r2SCAN run on As-vacancy defect near the interface between HfO2 and GaAs(110), at 5.0 Å into GaAs off interface 1, the GaAs (110) upper face bordering HfO2, with bonds to 4 Ga (remark: one site in one model; the same calculation in HSE06 missed its lab check) finished: Et − Ev (+1/-1), GaAs = 0.53 eV
HSE06 run on As dangling bond (backed by two Ga and one As) with added OH near the interface of Al2O3 on As-terminated GaAs(001), interface 2: GaAs(001)/Al2O3, lower GaAs face, As termination, 1.2 Å into GaAs (remark: one site in one model; one charge is only metastable; a lower structure may be missing; the passivant also bonds to other atoms; a nearby site is lower; a lower state of another sort isn't counted; this method missed its lab check) finished: Et − Ev (0/-1), GaAs = 1.27 eV